Simulation summary

Within LAK on r²SCAN geometries, a Zn atom (bonded to 4 O; 3.60 Å from the defect) at interstitial H (charge +1; as a hydroxyl; nearest metals Zn at 2.4 Å, Zn at 2.5 Å, In at 2.6 Å, In at 2.7 Å and In at 2.7 Å) in amorphous In-Zn oxide (In:Zn = 1:3) (remark: such values missed their lab check; a learned potential made the glass) is found to have a ⁶⁷Zn quadrupole coupling C_Q (eQV_zz/h) of 20.3 MHz.

A Zn atom (bonded to 4 O; 3.66 Å from the defect) at an O vacancy holding two H (charge 0; as two H on metals; the missing O was bonded to 2 Ga and 1 Zn; nearest metals Ga at 1.7 Å, Ga at 1.9 Å, Zn at 2.0 Å, Ga at 3.0 Å and Ga at 3.2 Å) in amorphous gallium-zinc oxide (5:1 Ga:Zn) was studied in DFT (r2SCAN) (remark: such values missed their lab check; a learned potential made the glass; the sign means little, as η is near 1), where its ⁶⁷Zn quadrupole coupling C_Q (eQV_zz/h) equals -13.7 MHz and its EFG asymmetry parameter η equals 0.96.

Within LAK on r²SCAN geometries, a Zn atom (bonded to 4 O at 1.94 to 2.01 Å) (the lower in coupling of 2 such) in amorphous In-Zn oxide (In:Zn = 1:5) (defect-free, quenched sample 6) (remark: such values missed their lab check; a learned potential made the glass; the sign means little, as η is near 1) is found to have a ⁶⁷Zn quadrupole coupling C_Q (eQV_zz/h) of -12.5 MHz.

Within LAK on r²SCAN geometries, a Zn atom (bonded to 4 O; 3.62 Å from the defect) at an O vacancy holding one H (charge -1; as H on metal; the missing O was bonded to 2 In and 2 Zn; nearest metals Zn at 1.9 Å, In at 1.9 Å, Zn at 2.4 Å, In at 2.6 Å and Zn at 3.0 Å) in amorphous In-Zn oxide (In:Zn = 1:2) (remark: such values missed their lab check; a learned potential made the glass; it may ionize in a larger cell; metals trap two of the electrons, and in HSE06 such forms are almost never as stable as charge +1) is found to have a ⁶⁷Zn quadrupole coupling C_Q (eQV_zz/h) of 22.3 MHz.

Within DFT (r2SCAN), a Zn atom (bonded to 4 O; 3.48 Å from the defect) at interstitial H (charge -1; as H on metal; nearest metals Zn at 1.6 Å, Zn at 1.7 Å, Zn at 3.1 Å, Zn at 3.5 Å and Ga at 3.5 Å) in amorphous gallium-zinc oxide (1:5 Ga:Zn) (remark: such values missed their lab check; a learned potential made the glass; usually not the lowest form at this charge; includes a lasting rearrangement of the glass) is found to have a ⁶⁷Zn quadrupole coupling C_Q (eQV_zz/h) of 28.8 MHz and an EFG asymmetry parameter η of 0.67.

Within LAK on r²SCAN geometries, a Zn atom (bonded to 4 O; 3.74 Å from the defect) at an O vacancy holding two H (charge 0; as two H on metals; the missing O was bonded to 2 In, 1 Ga and 1 Zn; nearest metals In at 2.0 Å, In at 2.2 Å, Ga at 2.3 Å, Zn at 2.8 Å and Ga at 3.3 Å) in amorphous multicomponent oxide with In, Ga and Zn cations in a mole ratio of 3:1:2 (remark: such values missed their lab check; a learned potential made the glass; includes a lasting rearrangement of the glass) is found to have a ⁶⁷Zn quadrupole coupling C_Q (eQV_zz/h) of 23.4 MHz.

Within HSE06 on r²SCAN geometries, a Zn atom (bonded to 4 O; 3.74 Å from the defect) at an O vacancy (charge 0; the missing O was bonded to 3 In; nearest metals In at 1.6 Å, In at 1.9 Å, In at 2.1 Å, In at 3.6 Å and In at 3.6 Å) in amorphous indium-zinc oxide (5:1 In:Zn) (remark: such values missed their lab check; a learned potential made the glass) is found to have a ⁶⁷Zn quadrupole coupling C_Q (eQV_zz/h) of -26.3 MHz.

Within r²SCAN with semicore states, a Zn atom (bonded to 4 O at 1.95 to 1.99 Å) in amorphous In-Ga-Zn oxide (In:Ga:Zn = 1:1:4) (defect-free, quenched sample 5) (remark: such values missed their lab check; a learned potential made the glass) is found to have a ⁶⁷Zn quadrupole coupling C_Q (eQV_zz/h) of 17.8 MHz.

Within LAK on r²SCAN geometries, a Zn atom (with a share of the trapped electrons; neighbours O at 1.98, 1.98 and 2.28 Å; nearest metal Ga at 2.38 Å; 2.39 Å from the defect) at interstitial H (charge -1; as a hydroxyl; nearest metals Ga at 2.3 Å, Zn at 2.4 Å, Zn at 2.6 Å, Zn at 2.7 Å and Zn at 2.9 Å) in amorphous gallium-zinc oxide (1:1 Ga:Zn) (remark: such values missed their lab check; a learned potential made the glass; metals trap two of the electrons) is found to have a ⁶⁷Zn quadrupole coupling C_Q (eQV_zz/h) of 27.8 MHz and an EFG asymmetry parameter η of 0.65.

Within LAK on r²SCAN geometries, a Zn atom (bonded to 4 O; 3.31 Å from the defect) at interstitial H (charge -1; as a hydroxyl; nearest metals Ga at 2.4 Å, Zn at 2.5 Å, Ga at 2.7 Å, Zn at 2.8 Å and Ga at 2.9 Å) in amorphous gallium-zinc oxide (2:1 Ga:Zn) (remark: such values missed their lab check; a learned potential made the glass; metals trap two of the electrons; includes a lasting rearrangement of the glass) is found to have a ⁶⁷Zn quadrupole coupling C_Q (eQV_zz/h) of 13.8 MHz.

A Zn atom (neighbours O at 1.98, 2.03, 2.13 and 2.39 Å; H at 1.69 Å; nearest metal Zn at 2.84 Å; 1.69 Å from the defect) at interstitial H (charge -1; as H on metal; nearest metals Zn at 1.7 Å, Zn at 1.9 Å, Zn at 2.0 Å, Zn at 3.1 Å and Zn at 3.4 Å) in amorphous In-Ga-Zn oxide (In:Ga:Zn = 1:3:6) was studied in HSE06 on r²SCAN geometries (remark: such values missed their lab check; a learned potential made the glass; usually not the lowest form at this charge; includes a lasting rearrangement of the glass), where its ⁶⁷Zn quadrupole coupling C_Q (eQV_zz/h) equals -20.1 MHz and its EFG asymmetry parameter η equals 0.38.

Within HSE06 on r²SCAN geometries, a Zn atom (bonded to 4 O; 3.61 Å from the defect) (the higher in coupling of 2 such) at an O vacancy holding two H (charge 0; as two H on metals; the missing O was bonded to 2 Ga and 1 Zn; nearest metals Zn at 1.7 Å, Ga at 2.3 Å, Ga at 2.3 Å, Zn at 3.4 Å and Ga at 3.4 Å) in amorphous Ga-Zn oxide (Ga:Zn = 1:2) (remark: such values missed their lab check; a learned potential made the glass) is found to have a ⁶⁷Zn quadrupole coupling C_Q (eQV_zz/h) of 27.2 MHz.

A Zn atom (bonded to 4 O; 2.40 Å from the defect) at interstitial H (charge +1; as a hydroxyl; nearest metals Zn at 2.4 Å, Zn at 2.5 Å, Zn at 2.5 Å, In at 2.6 Å and In at 3.0 Å) in amorphous multicomponent oxide with In, Ga and Zn cations in a mole ratio of 2:1:2 was studied in HSE06 on r²SCAN geometries (remark: such values missed their lab check; a learned potential made the glass; includes a lasting rearrangement of the glass), where its ⁶⁷Zn quadrupole coupling C_Q (eQV_zz/h) equals 21.0 MHz.

A Zn atom (bonded to 5 O at 1.89 to 2.35 Å) in amorphous In-Ga-Zn oxide (In:Ga:Zn = 5:1:6) (defect-free, quenched sample 7) was studied in LAK on r²SCAN geometries (remark: such values missed their lab check; a learned potential made the glass), where its ⁶⁷Zn quadrupole coupling C_Q (eQV_zz/h) equals -30.1 MHz.

A Zn atom (bonded to 4 O; 2.88 Å from the defect) at an O vacancy (charge +2; the missing O was bonded to 2 In and 2 Zn; nearest metals In at 2.2 Å, Zn at 2.3 Å, Zn at 2.5 Å, In at 2.7 Å and Zn at 2.9 Å) in amorphous indium-zinc oxide (1:1 In:Zn) was studied in DFT (r2SCAN) (remark: such values missed their lab check; a learned potential made the glass; includes a lasting rearrangement of the glass), where its ⁶⁷Zn quadrupole coupling C_Q (eQV_zz/h) equals 20.9 MHz and its EFG asymmetry parameter η equals 0.07.

A Zn atom (bonded to 5 O; 2.91 Å from the defect) at interstitial H (charge +1; as a hydroxyl; nearest metals In at 2.5 Å, Ga at 2.6 Å, Zn at 2.6 Å, In at 2.6 Å and In at 2.7 Å) in amorphous multicomponent oxide with In, Ga and Zn cations in a mole ratio of 3:1:1 was studied in LAK on r²SCAN geometries (remark: such values missed their lab check; a learned potential made the glass; the sign means little, as η is near 1), where its ⁶⁷Zn quadrupole coupling C_Q (eQV_zz/h) equals -10.4 MHz.